First-principles data

Task: estimate the DFT (PBEsol) result for high quartz (SiO2) (+1% biaxial strain parallel to (0001), zero out-of-plane strain).
Answer: mean in-plane stress (negative in compression) 2.772 GPa

Q: What does PBE+U give for GdPd2Al (Pnma, No. 62)?
A: The maximum local spin moment is 6.930 μ_B.

Q: What does DFT (PBEsol) give for PbCaHf2O6 (P4/mmm, No. 123)?
A: The cell volume per atom is 14 Å³ per atom.

Task: estimate the PET-OMAD-S+D3(BJ) (machine-learned potential) result for In2Al3P5 (Imm2) (+1% biaxial strain in the (100) plane).
Answer: energy difference ΔE with respect to the unstrained lattice 2.001 meV/atom and mean in-plane stress (negative in compression) 1.483 GPa